Calculated properties

Ni3Tl2S4 (Fmmm) was studied in DFT-r2SCAN, where its electron density-of-states effective mass equals 0.71 m_0, its conduction-band effective DOS at 300 K equals 1.5e+19 per cm³, its energy separation between the two lowest conduction bands equals 0.41 eV, its hole effective mass equals 3.0 m_0, its density-of-states mass md* for holes equals 6.3 m_0 and its effective density of states for holes at T = 300 K equals 4e+20 per cm³.
Within r2SCAN+rVV10, PaRb3Se8 (I-42m) is found to have an electron density-of-states effective mass of 12 m_0, a conduction-band effective DOS at 300 K of 9.9e+20 per cm³, an energy separation between the two lowest conduction bands of 0.00 eV, a hole effective mass of 1.3 m_0, a density-of-states mass md* for holes of 1.9 m_0 and an effective density of states for holes at T = 300 K of 6.8e+19 per cm³.
BaBe(AsO4)F (Cc) was studied in DFT-r2SCAN, where its electron density-of-states effective mass equals 0.54 m_0, its conduction-band effective DOS at 300 K equals 1e+19 per cm³, its energy separation between the two lowest conduction bands equals 1.24 eV, its hole effective mass equals 12 m_0, its density-of-states mass md* for holes equals 17 m_0 and its effective density of states for holes at T = 300 K equals 1.7e+21 per cm³.
CdK2I2Br2 (Ama2) was studied in r2SCAN+rVV10, where its electron density-of-states effective mass equals 0.46 m_0, its conduction-band effective DOS at 300 K equals 7.7e+18 per cm³, its energy separation between the two lowest conduction bands equals 0.78 eV, its hole effective mass equals 5.7 m_0, its density-of-states mass md* for holes equals 9.4 m_0 and its effective density of states for holes at T = 300 K equals 7.2e+20 per cm³.
AgBa2F8 (Immm) was studied in DFT-r2SCAN, where its electron density-of-states effective mass equals 11 m_0, its conduction-band effective DOS at 300 K equals 8.9e+20 per cm³, its energy distance to the next-lowest conduction band with the same spin orientation equals 0.58 eV, its hole effective mass equals 12 m_0, its density-of-states mass md* for holes equals 21 m_0 and its effective density of states for holes at T = 300 K equals 2.4e+21 per cm³.
Within r2SCAN+rVV10, RuHg3O2F6 (P-3m1) is found to have an electron density-of-states effective mass of 24 m_0, a conduction-band effective DOS at 300 K of 2.9e+21 per cm³, an energy distance to the next-lowest conduction band with the same spin orientation of 0.00 eV, a density-of-states mass md* for holes of 29 m_0, an effective density of states for holes at T = 300 K of 4e+21 per cm³ and a VB1–VB2 splitting in the spin channel of the VBM of 0.73 eV.
ZnBa2O2F2 (I4/mmm) was studied in DFT-r2SCAN, where its electron density-of-states effective mass equals 0.56 m_0, its conduction-band effective DOS at 300 K equals 1.1e+19 per cm³, its energy separation between the two lowest conduction bands equals 0.43 eV, its hole effective mass equals 0.73 m_0, its density-of-states mass md* for holes equals 2.1 m_0 and its effective density of states for holes at T = 300 K equals 7.5e+19 per cm³.
Within r2SCAN+rVV10, C12H36Br2P4Tc (I-42m) is found to have an electron density-of-states effective mass of 4.9 m_0, a conduction-band effective DOS at 300 K of 2.7e+20 per cm³, an energy distance to the next-lowest conduction band with the same spin orientation of 1.28 eV, a spin splitting between the conduction band edges of 1.27 eV, a hole effective mass of 10 m_0 and a density-of-states mass md* for holes of 5.6 m_0.
C18H14OS2 (P-1) was studied in r2SCAN+rVV10, where its electron density-of-states effective mass equals 4.3 m_0, its conduction-band effective DOS at 300 K equals 2.3e+20 per cm³, its energy separation between the two lowest conduction bands equals 0.06 eV, its hole effective mass equals 4.5 m_0, its density-of-states mass md* for holes equals 5.2 m_0 and its effective density of states for holes at T = 300 K equals 2.9e+20 per cm³.
Within DFT-r2SCAN, TiAcO3Cl (C2/m) is found to have an electron density-of-states effective mass of 14 m_0, a conduction-band effective DOS at 300 K of 1.4e+21 per cm³, an energy separation between the two lowest conduction bands of 0.13 eV, a hole effective mass of 5.5 m_0, a density-of-states mass md* for holes of 11 m_0 and an effective density of states for holes at T = 300 K of 8.7e+20 per cm³.
C6H8N6O4 (P-1) was studied in r2SCAN+rVV10, where its electron density-of-states effective mass equals 7.4 m_0, its conduction-band effective DOS at 300 K equals 5e+20 per cm³, its energy separation between the two lowest conduction bands equals 0.13 eV, its hole effective mass equals 8.2 m_0, its density-of-states mass md* for holes equals 11 m_0 and its effective density of states for holes at T = 300 K equals 9.5e+20 per cm³.
Within r2SCAN+rVV10, RuTlRbBr6 (P312) is found to have an electron density-of-states effective mass of 2.2 m_0, a conduction-band effective DOS at 300 K of 8.5e+19 per cm³, an energy separation between the two lowest conduction bands of 1.42 eV, a hole effective mass of 5.8 m_0, a density-of-states mass md* for holes of 12 m_0 and an effective density of states for holes at T = 300 K of 9.9e+20 per cm³.
Within r2SCAN+rVV10, C4H6N4O4 (P-1) is found to have an electron density-of-states effective mass of 7.2 m_0, a conduction-band effective DOS at 300 K of 4.8e+20 per cm³, an energy separation between the two lowest conduction bands of 0.16 eV, a hole effective mass of 9.7 m_0, a density-of-states mass md* for holes of 11 m_0 and an effective density of states for holes at T = 300 K of 9.6e+20 per cm³.
Within DFT-r2SCAN, Mg2K3H7 (I4/mmm) is found to have an electron density-of-states effective mass of 1.9 m_0, a conduction-band effective DOS at 300 K of 6.6e+19 per cm³, an energy separation between the two lowest conduction bands of 0.60 eV, a hole effective mass of 1.2 m_0, a density-of-states mass md* for holes of 2.5 m_0 and an effective density of states for holes at T = 300 K of 9.7e+19 per cm³.
Within r2SCAN+rVV10, ordered PbTe0.75S0.25 (P4/mmm) is found to have an electron density-of-states effective mass of 0.31 m_0, a conduction-band effective DOS at 300 K of 4.2e+18 per cm³, an energy separation between the two lowest conduction bands of 0.56 eV, a hole effective mass of 0.19 m_0, a density-of-states mass md* for holes of 0.31 m_0 and an effective density of states for holes at T = 300 K of 4.4e+18 per cm³.
C12H17NO4 (P-1) was studied in r2SCAN+rVV10, where its electron density-of-states effective mass equals 7.2 m_0, its conduction-band effective DOS at 300 K equals 4.9e+20 per cm³, its energy separation between the two lowest conduction bands equals 0.04 eV, its hole effective mass equals 8.0 m_0, its density-of-states mass md* for holes equals 5.7 m_0 and its effective density of states for holes at T = 300 K equals 3.4e+20 per cm³.